DFT results

Within optB88-vdW, Ga2CuPdCa [No. 119] is found to have a D(E) averaged from about 0.2 eV below to about 0.2 eV above E_F of 0.451 states/eV per atom.
Within r2SCAN, RuW3 [No. 225] is found to have a volume per atom of 15.5 Å³/atom.